Calculations on OsP4 (No. 2) (spin polarisation off) with DFT (r2SCAN) yield a cell volume per atom of 15.7 A^3/atom.
Calculations on Ni2O(PO4) (No. 141) with DFT (PBE) yield an enthalpy of formation of -1.37 eV per atom.